{"compound": "homogeneous gas-phase protolytic reaction between SiH(CH3)3 and CH3CH2OH producing Si(CH3)3(OCH2CH3) and H2", "method": "r2SCAN-D4//ωB97X-D3(BJ)", "heat of reaction ΔH at 298 K [kJ/mol]": -102.5}
{"compound": "the gas-phase addition WOF4 + BCl3 → W(BCl2O)ClF4", "method": "ωB97M-V//ωB97X-D3(BJ)", "remark": "not checked against measurements", "heat of reaction ΔH at 298 K [kJ/mol]": -49.1, "ΔrG(100 °C, 1 bar) [kJ/mol]": 7.1, "ΔrG(200 °C, 1 bar) [kJ/mol]": 23.2, "ΔrG(300 °C, 1 bar) [kJ/mol]": 39.3, "ΔrG(400 °C, 1 bar) [kJ/mol]": 55.4}
{"compound": "gas-phase reaction of MoOF4 with (CH3)3CNH2 giving MoO((CH3)3CNH)F3 and HF", "method": "PBE0-D3(BJ)//ωB97X-D3(BJ)", "remark": "the same calculation in ωB97M-V missed its lab check on transition metals' reaction enthalpies", "heat of reaction ΔH at 298 K [kJ/mol]": 3.4}
{"compound": "TiBr4 + CH3C(O)OH → Ti(CH3C(O)O)Br3 + HBr (protonolysis, gas phase)", "method": "PBE0-D3(BJ)//ωB97X-D3(BJ)", "remark": "the same calculation in ωB97M-V missed its lab check on transition metals' reaction enthalpies", "heat of reaction ΔH at 298 K [kJ/mol]": 13.2}
{"compound": "the gas-phase protolysis GeCl4 + CH3CH(CH3)OH → GeCl3OCH(CH3)2 + HCl", "method": "ωB97M-V//ωB97X-D3(BJ)", "heat of reaction ΔH at 298 K [kJ/mol]": 12.5, "ΔrG(100 °C, 1 bar) [kJ/mol]": 19.9, "ΔrG(200 °C, 1 bar) [kJ/mol]": 22.6, "ΔrG(300 °C, 1 bar) [kJ/mol]": 25.5, "ΔrG(400 °C, 1 bar) [kJ/mol]": 28.3}
{"compound": "the gas-phase abstraction Cu(P(CH3)3)(acac) + NH2 → Cu(CH3C(O)CHC(CH2)O)(P(CH3)3) + NH3", "system": "acac: acetylacetonate", "method": "PBE0-D3(BJ)//ωB97X-D3(BJ)", "remark": "the same calculation in ωB97M-V missed its lab check on transition metals' reaction enthalpies", "heat of reaction ΔH at 298 K [kJ/mol]": -54.9}
{"compound": "homogeneous gas-phase protolytic reaction between AlH(CH3)Cl and H2 producing AlH2Cl and CH4", "method": "PW6B95-D3(BJ)//ωB97X-D3(BJ)", "heat of reaction ΔH at 298 K [kJ/mol]": -9.2}
{"compound": "the gas-phase protolysis YCl3 + (CH3)2NNH2 → Y(CH3N(CH3)NH)Cl2 + HCl", "method": "r2SCAN-D4//ωB97X-D3(BJ)", "remark": "the same calculation in ωB97M-V missed its lab check on transition metals' reaction enthalpies", "heat of reaction ΔH at 298 K [kJ/mol]": 40.8}
{"compound": "gas-phase protolysis Al(CH3CH(CH3)O)(CH3)(NH2) + NH3 → Al(CH3CH(CH3)O)(NH2)2 + CH4", "method": "r2SCAN-D4//ωB97X-D3(BJ)", "heat of reaction ΔH at 298 K [kJ/mol]": -85.3}
{"compound": "gas-phase reaction MoCp2 + Si(OH)(CH3)(OSiH3)2 → MoH(OSi(CH3)(OSiH3)2)Cp2", "system": "second reactant: a molecular model of a silanol beside a methyl; surface modeled: a low-k organosilicate", "method": "ωB97M-V//ωB97X-D3(BJ)", "remark": "not checked against measurements", "heat of reaction ΔH at 298 K [kJ/mol]": -114.3, "ΔrG(100 °C, 1 bar) [kJ/mol]": -26.5, "ΔrG(200 °C, 1 bar) [kJ/mol]": -3.4, "ΔrG(300 °C, 1 bar) [kJ/mol]": 19.5, "ΔrG(400 °C, 1 bar) [kJ/mol]": 42.2}
{"compound": "oxidative addition RhH(CO)3(g) + CH3CH2I(g) → RhH(C2H5)I(CO)3(g)", "method": "CCSD(T)//ωB97X-D3(BJ)", "remark": "the same calculation in ωB97M-V missed its lab check on transition metals' reaction enthalpies", "heat of reaction ΔH at 298 K [kJ/mol]": -68.6}
{"compound": "gas-phase reaction Ir(acac)(CO)2 + CH3SH → Ir(CH3S)(CO)2 + acacH", "system": "Hacac: acetylacetone (enol), acac: acetylacetonate", "method": "r2SCAN-D4//ωB97X-D3(BJ)", "remark": "the same calculation in ωB97M-V missed its lab check on transition metals' reaction enthalpies", "heat of reaction ΔH at 298 K [kJ/mol]": 100.0}